crystal; case; functional; remark; isotropic part of the ⁸⁹Y hyperfine tensor [MHz]; ⁸⁹Y uniaxial hyperfine constant (A∥ − a_iso)/2 [MHz]
C-type Y2O3; Zn substituting for Y (ZnY), charge 0, spin 1/2, on the Y site with 6 O at a mean 2.28 Å, about C1 symmetry, nucleus: Y with 6 O at 2.25 to 2.29 Å, 2.26 Å from the atom with the most spin; PBEsol on HSE06 geometries; "a lower, rearranged state exists; the isotropic part lacks core polarization"; 7.02; -0.21